First-principles data

film of CuAlTe2(110) on CdSnAs2(110); r²SCAN+rVV10 with dielectric-dependent hybrid r²SCAN band edges (remark: not checked against measurements); valence offset (film less substrate): -0.13 eV; conduction offset (film less substrate): 1.92 eV